Calculated properties

With HSE06@PBE, we obtain for a sheet of rhombohedral BiSbSe$_2$Te [R3m, rhombohedral] (1 layer) a calculated band gap of 1.38 eV. Experimentally, bulk BiSbSe2Te (phase not stated) has a band gap of 0.3 eV (single crystal, approximate, bulk gap of topological insulator). With r²SCAN, we obtain for rhombohedral Li$_6$AgZn [R$\bar{3}$m, rhombohedral] a DOS within ~0.2 eV of E$_F$ of 0.410 states/eV per atom. Calculations on trigonal CoNi$_2$Si$_6$ [P$\bar{3}$m1, trigonal] with PBEsol yield a ΔH$_f$ of -0.52 eV atom⁻¹. Calculations on the (11$\bar{2}$0) α-NaCoO$_2$ surface (8.7 Å film) with PBE+U yield a calculated lowest direct bandgap of 0.852 eV. Calculations on a substitutional carbon impurity at the nitrogen site (next to 2 Mo and 4 Ti) in monoclinic Ti$_4$MoN$_5$ [C2/m, monoclinic] (1 in 15) with PBEsol yield an a-axis lattice constant of 9.937 Å, a unit-cell parameter b of 2.976 Å, a c-axis length of 7.340 Å, an average distance from the dopant site to its 6 nearest neighbors of 2.086 Å and a volumetric strain based on volume per atom of 0.391 %. With PBE, we obtain for the (100) orthorhombic FeNiB$_2$ surface [Pmn2$_1$, orthorhombic] (6.1 Å film) (remark: doubtful) a DOS within ~0.2 eV of E$_F$ of 0.574 states/eV per atom. With r²SCAN, we obtain for monoclinic ScInTa$_2$O$_8$ [Cm, monoclinic] an average electron effective mass of 1.16 m0. With rev-vdW-DF2, we obtain for the (110) tetragonal Hf$_4$NbC$_5$ surface [I4/mmm, tetragonal] (9.1 Å film) a calculated band gap of 0.00 eV. Calculations on a substitutional aluminum impurity at the silicon site (site 1 of 8) in monoclinic Ti$_7$PtSi$_8$ [Pm, monoclinic] (1 in 16) with PBE yield an a-axis lattice constant of 6.473 Å, a unit-cell parameter b of 3.720 Å, a c-axis length of 9.966 Å, an average distance from the dopant site to its 9 nearest neighbors of 2.654 Å and a volumetric strain based on volume per atom of 0.626 %. Calculations on the (010) orthorhombic PtPdSi$_2$ surface [Pmn2$_1$, orthorhombic] (11.1 Å film) with PBEsol yield a DOS within ~0.2 eV of E$_F$ of 0.312 states/eV per atom. Calculations on the (0001) beta-Si$_3$N$_4$ surface [P6$_3$/m, hexagonal] (7.3 Å film) with LAK yield an electron affinity of 3.60 eV. Measurements on Si3N4 (amorphous) find an electron affinity of 2.1 eV. Calculations on the (100) monoclinic Ti$_2$SiGe surface [C2/m, monoclinic] (4.4 Å film) with LDA yield a DOS within ~0.2 eV of E$_F$ of 0.541 states/eV per atom. With TPSS, we obtain for a substitutional arsenic impurity at the sulfur site (site 2 of 3) in trigonal HfSnS$_3$Se [P3m1, trigonal] (1 in 12) (remark: doubtful: it includes the strain energy of another functional's geometry) a substitution energy of 2.73 eV. With LDA, we obtain for trigonal Cu$_7$Au$_2$Zn$_3$ [P321, trigonal] a DOS within ~0.4 eV of E$_F$ of 0.267 states/eV per atom and an alloy formation enthalpy from the P$\bar{6}$m2 parent compounds Cu$_3$Zn and Au$_3$Zn of -2.188 meV/atom. Calculations on the (100) surface of HfO2 [P42/nmc] (16.0 Å film) with SevenNet-l3i5+D3(BJ) (machine-learned potential) yield a surface energy γ of 1.61 J m⁻². Calculations on a substitutional gallium impurity at the silicon site (next to 4 Ge) in monoclinic Ge$_2$Si$_3$ [C2/m, monoclinic] (1 in 18) with PBE (remark: doubtful: it includes the strain energy of another functional's geometry) yield a substitution energy of 0.19 eV. With rev-vdW-DF2, we obtain for trigonal MoSeTe [P$\bar{3}$m1, trigonal] a calculated band gap of 0.39 eV. With PBE+D3(BJ), we obtain for a sheet of monoclinic WReSe$_4$ [Cm, monoclinic] (1 layer) a DOS within ~0.2 eV of E$_F$ of 0.382 states/eV per atom. Calculations on Sn2SiGe5 [Ima2] with PBE yield a density ρ of 4.938 g/cm³, a mean nearest-neighbour distance of 2.532 Å, an a-axis lattice constant of 8.419 Å, a unit-cell parameter b of 8.438 Å, a c-axis length of 11.90 Å and an average distance from Sn to its 4 nearest neighbors of 2.666 Å. Calculations on the (110) tetragonal TaTiC$_2$ surface [P4/mmm, tetragonal] (6.6 Å film) with r²SCAN yield a work function Φ of 3.66 eV. With MACE-MPA-0 (machine-learned potential), we obtain for tetragonal Pb$_2$Si$_3$Ge$_5$ [I$\bar{4}$m2, tetragonal] a ΔH$_f$ of 0.18 eV atom⁻¹. Calculations on monoclinic Sn$_2$PbSi [P2$_1$/m, monoclinic] with r²SCAN yield a minimum nearest-neighbour distance of 2.602 Å. Calculations on tetragonal LaC2 [I4/mmm] with r²SCAN yield a DOS within ~0.4 eV of E$_F$ of 0.325 states/eV per atom. With PBEsol, we obtain for the (001) cubic Ta surface [Im$\bar{3}$m, cubic] (10.0 Å film) a work function Φ of 3.86 eV. In the lab, it shows a work function of 4.15 eV (single crystal, (001) face).